First-principles data

Task: estimate the LDA on rescaled PBEsol geometries result for the (4 3 -1)-oriented surface of WSi2 (tungsten silicide) (C11b structure, unreconstructed, vicinal to (110), third lowest-energy step-edge termination in PBEsol at chemical potentials midway between the elemental limits, least-coordinated atom W (5 neighbours), 1 Si atom per period short of bulk and terraces) (remark: not checked against measurements).
Answer: vacuum work function 4.4 eV

Task: estimate the r²SCAN+rVV10 on rescaled PBEsol geometries result for the (30-34) face of Co (cobalt metal) (P6_3/mmc) (unreconstructed stepped surface, (10-11) terraces with closely spaced top two planes, edge termination second lowest in PBEsol energy, with 7-fold coordinated Co as its least coordinated atom) (remark: not checked against measurements).
Answer: vacuum work function 4.8 eV
When Co (phase not stated) is measured, the work function is 5 eV (typical literature value).